Crystal; Symmetry; Functional; Mixing energy relative to ZnS and CdS in the F-43m structure [meV atom⁻¹]
Cd3S4Zn; P-43m, no. 215; SevenNet-l3i5 (machine-learned potential); 8.491
CdS4Zn3; P-43m, no. 215; TPSS; 15.74